harmonic transition-state theory on RPBE//rev-vdW-DF2 gives Al(N(CH3)2)2(acac)* → Al(N(CH3)2)2* + acac* on the Al/Co-terminated CoAl(110) surface (acac: acetylacetonate) (remark: the reactant is unbound in this method, so this means little) a log10 of the forward rate constant in s⁻¹ at 200 °C of 7.2, a log10 of the forward rate constant in s⁻¹ at 300 °C of 8.4 and a log10 of the forward rate constant in s⁻¹ at 400 °C of 9.3.

transition-state theory on PBEsol gives a Mo monomer on Rh(110) (remark: the same calculation in r2SCAN+rVV10 missed its lab check on barriers; the adatom is metastable, as it's lower once it enters or rearranges the surface) a single-path hopping rate in the second most favourable direction at 25 °C of 2.5e-22 s⁻¹, a single-path hopping rate in the second most favourable direction at 100 °C of 1.6e-15 s⁻¹, a single-path hopping rate in the second most favourable direction at 250 °C of 8.7e-08 s⁻¹ and a single-path hopping rate in the second most favourable direction at 400 °C of 0.0017 s⁻¹.

r2SCAN meta-GGA predicts that an O atom (bonded to 4 Zn; 3.92 Å from the defect) at interstitial H (charge -1; as a hydroxyl; nearest metals Zn at 2.4 Å, Zn at 2.4 Å, Zn at 2.4 Å, Ga at 2.9 Å and Zn at 2.9 Å) in a-GaZnO (Ga:Zn = 1:5) (remark: not checked against measurements; a learned potential made the glass; metals trap two of the electrons, and in HSE06 such forms are almost never as stable as charge +1; without the cell's charged background, about 0.2 eV higher per unit of positive charge; with the core hole its sign may differ) has a ΔEB(O 1s, initial state) with respect to the pristine-film O average of 0.00 eV and an initial-state O 1s core-level shift (CLS) from the same atom's binding energy in the pristine structure of 0.24 eV.

r2SCAN+rVV10 predicts that a shorted capacitor of wurtzite AlN (0001) between SrO-ended SrMoO3(001) electrodes (8 cation planes thick, cubic perovskite SrMoO3 strained to fit the film, single domain, at the interface that the polarization points toward) (remark: not checked against measurements; an electrode reconstructed; an interface reacted) has a vertical distance between the outermost film cations and the electrode's surface plane of 2.36 Å, an electrode rumpling (first atomic layer) of 0.92 Å, a Bader charge per unit area of the electrode half nearer the interface of -3.16 e/nm², a mean Bader charge q_Bader of the film's outermost N of -2.41 e and a furthest extent of the film's nitrogen beyond its last cation layer towards the electrode of -0.26 Å.